PET-OMat-S (machine-learned potential) run on orthorhombic Ta₅Ni (space group Cmmm, orthorhombic) finished: shear modulus (Hill average) = 47.50 GPa, Young's modulus (Hill average) = 131.6 GPa, highest zone-centre vibration of the computed cell = 177.6 cm⁻¹, Poisson's ratio (Hill average) = 0.385, longitudinal speed of sound in a polycrystal = 4.032 km/s, transverse speed of sound in a polycrystal = 1.743 km/s
r2SCAN run on Sn5C3Ge2 (space group P3m1), neutral Sn vacancy (site 5 of 5), 30-atom cell finished: density of states within about 0.4 eV of the Fermi level = 0.177 states/eV per atom
LDA run on monoclinic ordered Mg₀.₃₇₅Cd₀.₆₂₅S₀.₇₅Se₀.₂₅ (space group Cm, monoclinic), neutral S vacancy defect (site 6 of 6), 32-atom cell finished: calculated widest gap near the Fermi level = 1.341 eV, calculated gap between filled and empty levels = 1.341 eV
DSH run on trigonal LaCrP₂O₈ (space group P3̄, trigonal), neutral antisite Cr on the P sublattice, 36-atom cell (remark: doubtful) finished: calculated widest gap near the Fermi level = 5.144 eV
r2SCAN+D3(BJ)-ATM run on Sc2Ru3In (space group Cmmm), (100) surface, 4.4 Å film finished: work function = 3.90 eV
optB88-vdW run on monoclinic ordered Sc₀.₈₇₅Ga₀.₁₂₅N (space group C2/m, monoclinic), neutral H at an interstitial site, 32-atom cell, from the pure elements (remark: doubtful: it includes the strain energy of another functional's geometry) finished: defect formation energy = 0.92 eV
r2SCAN+D3(BJ)-ATM run on tetragonal Pd₈Zn₂P (space group P4/mmm, tetragonal), neutral Zn vacancy defect, 44-atom cell finished: density of states within about 0.4 eV of the Fermi level = 0.670 states/eV per atom
PBEsol run on monoclinic ordered Sn₀.₂Ge₀.₈S₀.₂Te₀.₄Se₀.₄ (space group Pm, monoclinic) finished: energy of formation = -0.22 eV/atom
MS-PBEl run on tetragonal VPd₁₄Al (space group P4/mmm, tetragonal) finished: density of states within about 0.4 eV of the Fermi level = 1.089 states/eV per atom
HSE06 run on cubic MgYCu₂ (space group Fm3̄m, cubic), Ti incorporated on the Y sublattice, 1 in 8 finished: density of states within about 0.4 eV of the Fermi level = 0.575 states/eV per atom
r2SCAN run on trigonal Rh₂Au₃Zn₄ (space group P3̄m1, trigonal), (101̄0) facet, 11.1 Å film finished: work function = 4.69 eV
PBEsol run on tetragonal W₄Cr₅ (space group I4/mmm, tetragonal) finished: density of states within about 0.2 eV of the Fermi level = 0.616 states/eV per atom, shear modulus (Hill average) = 139.0 GPa, Young's modulus (Hill average) = 359.9 GPa, elastic constant C11 = 503.8 GPa, elastic constant C12 = 180.8 GPa, elastic constant C13 = 187.0 GPa